With DFT-r2SCAN, we obtain for Al3NSb2 (I-4m2, No. 119) (remark: without LO-TO splitting) a highest phonon wavenumber at q = 0 (without LO–TO splitting) of 430 1/cm.
Calculations on Pt2NiCuAl2 intermetallic (R3m, No. 160) (+6.75% shear strain between [1-100] and [11-20]) with DFT-HSE06 yield a calculated bandgap energy of 0.00 eV.